Computed values

Ca2CO4 (Pnma) by r²SCAN+D3(BJ) (remark: without LO-TO splitting) → highest phonon wavenumber at q = 0 (without LO–TO splitting) 1052 cm-1